Computed values

crystal  system  method  remark  result
non-crystalline HfO2 with 6.7 surface OH groups per square nanometer  reaction C5H7O2* + H2O → Hacac + OH* at a full inhibitor layer of acetylacetone (enol) (bound by Hacac + OH* → C5H7O2* + H2O; 3.3 per nm²), 10 Pa gas pressure, 1.19 nm² cell  transition-state theory on optB88-vdW//r²SCAN+rVV10  r2SCAN+rVV10 missed its lab check on layers' densities and losses; a lower path may exist; one patch of a glass that a learned potential made; the loss may only thin the layer; the saddle may be that of another motion  log10 of the net rate per site in s⁻¹, ignoring competing reactions (150 °C) -12.7; log10 of the net rate per site in s⁻¹, ignoring competing reactions (250 °C) -10.1; log10 of the net rate per site in s⁻¹, ignoring competing reactions (350 °C) -8.3; log10 of the net rate per site in s⁻¹, ignoring competing reactions (450 °C) -7.0
bare W(110)  reaction [C6H5O]* + Hf(NMe2)4 → NMe2* + [C6H5O]Hf(NMe2)3* (Hf(NMe2)4 = tetrakis(dimethylamido)hafnium) at a full inhibitor layer of phenol (bound by phenol → C6H5O* + ½ H2; 2.7 per nm²), 1.48 nm² cell, gas at 10 Pa  transition-state theory on optB88-vdW//r²SCAN+rVV10  not checked against measurements; an unconfirmed saddle; the product can fall back, so it assumes a further step that takes 1 s; with estimated vibrations  log10 of the net rate per site in s⁻¹, ignoring competing reactions (150 °C) -12.8; log10 of the net rate per site in s⁻¹, ignoring competing reactions (250 °C) -14.2; log10 of the net rate per site in s⁻¹, ignoring competing reactions (350 °C) -15.0